Calculated properties

rhombohedral Pt2KSe3 in R-3m, keeping the RbPt2Se3 lattice by r2SCAN (remark: doubtful) -> mean electronic relative permittivity 8.424, long-wavelength refractive index (mean over directions) 2.902
monoclinic CdNa2GeTe2Se2 in C2 by PBEsol (remark: doubtful) -> mean electronic relative permittivity 8.732, long-wavelength refractive index (mean over directions) 2.955